non-crystalline Al₂O₃ with 7.2 surface OH groups per square nanometer, full inhibitor layer of tris(dimethylamino)(methyl)silane (bound by SiMe(NMe2)3 + H* → SiC5H15N2* + C2H7N), surface cell area 1.11 nm², 1.8 molecules nm⁻² by r²SCAN+rVV10 (remark: one patch of a glass that a learned potential made; the full layer is bonded otherwise than a lone molecule; the slab has a lower form) -> mean length of the Si-O bonds to the surface 1.61 Å, mean Bader charge of a molecule's largest adsorbed fragment 0.86 e, change in the cell's dipole moment from the uninhibited surface (positive if its positive end points outward) 0.23 e Å
model native oxide of W: a-WO₃, 4.1 OH nm⁻², inhibitor layer of (dimethylamino)trimethylsilane (bound by SiMe3(NMe2) + H* → SiC3H9* + C2H7N), surface cell area 1.46 nm², 0.7 molecules nm⁻² by r²SCAN+rVV10 (remark: one patch of a glass that a learned potential made; sensitive to the site) -> mean length of the Si-O bonds to the surface 1.69 Å, mean Bader charge of a molecule's largest adsorbed fragment 0.91 e, change in the cell's dipole moment from the uninhibited surface (positive if its positive end points outward) 0.34 e Å
ruthenium (0001) surface with an ordered (2×2) oxygen adlayer in hcp hollows at 1/4 monolayer coverage, inhibitor layer of (dimethylamino)trimethylsilane (bound by SiMe3(NMe2) → SiC3H9* + C2H6N*), surface cell area 1.76 nm², 0.6 molecules nm⁻² by r²SCAN+rVV10 -> mean length of the Si-O bonds to the surface 1.70 Å, mean Bader charge of a molecule's largest adsorbed fragment 0.84 e, change in the cell's dipole moment from the uninhibited surface (positive if its positive end points outward) 1.00 e Å
methyl-functionalized amorphous SiO₂ (model of SiOCH) with 2.8 Si-CH₃/nm² and 1.4 OH/nm², full inhibitor layer of tris(dimethylamino)(methyl)silane (bound by SiMe(NMe2)3 + H* → SiC5H15N2* + C2H7N), surface cell area 1.45 nm², 0.7 molecules nm⁻² by r²SCAN+rVV10 (remark: another form might fill its gaps; one patch of a glass that a learned potential made; the slab may have a lower form) -> mean length of the Si-O bonds to the surface 1.64 Å, mean Bader charge of a molecule's largest adsorbed fragment 0.87 e, change in the cell's dipole moment from the uninhibited surface (positive if its positive end points outward) 0.15 e Å
TiN(111) surface with a full O monolayer at bulk-continuation N sites, one in three O present as O-H, full inhibitor layer of trimethoxy(propyl)silane (bound by Si(nPr)(OMe)3 + H* → SiC5H13O2* + CH4O), surface cell area 1.62 nm², 1.8 molecules nm⁻² by r²SCAN+rVV10 -> mean length of the Si-O bonds to the surface 1.66 Å, mean Bader charge of a molecule's largest adsorbed fragment 0.88 e, change in the cell's dipole moment from the uninhibited surface (positive if its positive end points outward) 0.43 e Å
non-crystalline TiO₂ with 4.1 surface OH groups per square nanometer, full inhibitor layer of trimethoxy(propyl)silane (bound by Si(nPr)(OMe)3 + H* → SiC5H13O2* + CH4O), surface cell area 1.46 nm², 2.0 molecules nm⁻² by r²SCAN+rVV10 (remark: one patch of a glass that a learned potential made; sensitive to the site) -> mean length of the Si-O bonds to the surface 1.63 Å, mean length of the O-Ti bonds to the surface 2.22 Å, mean Bader charge of a molecule's largest adsorbed fragment 0.86 e, change in the cell's dipole moment from the uninhibited surface (positive if its positive end points outward) 0.63 e Å
non-crystalline HfO₂ with 6.7 surface OH groups per square nanometer, full inhibitor layer of trimethoxy(propyl)silane (bound by Si(nPr)(OMe)3 + H* → SiC5H13O2* + CH4O), surface cell area 1.19 nm², 2.5 molecules nm⁻² by r²SCAN+rVV10 (remark: one patch of a glass that a learned potential made) -> mean length of the Si-O bonds to the surface 1.61 Å, mean length of the O-Hf bonds to the surface 2.52 Å, mean Bader charge of a molecule's largest adsorbed fragment 0.82 e, change in the cell's dipole moment from the uninhibited surface (positive if its positive end points outward) 0.37 e Å
hydroxylated monoclinic ZrO2(-111), with 4.5 bridging OH per nm², inhibitor layer of (dimethylamino)trimethylsilane (bound by SiMe3(NMe2) + H* → SiC3H9* + C2H7N), 1.33 nm² cell, 0.8 molecules per nm² by r²SCAN+rVV10 -> mean length of the Si-O bonds to the surface 1.63 Å, mean Bader charge of a molecule's largest adsorbed fragment 0.83 e, change in the cell's dipole moment from the uninhibited surface (positive if its positive end points outward) 0.17 e Å
W(110), with half a layer of O in threefold hollows (2×1), inhibitor layer of (dimethylamino)trimethylsilane (bound by SiMe3(NMe2) → SiC3H9* + C2H6N*), 1.70 nm² cell, 0.6 molecules per nm² by r²SCAN+rVV10 (remark: sensitive to the site) -> mean length of the Si-O bonds to the surface 1.73 Å, mean Bader charge of a molecule's largest adsorbed fragment 0.85 e, change in the cell's dipole moment from the uninhibited surface (positive if its positive end points outward) 0.87 e Å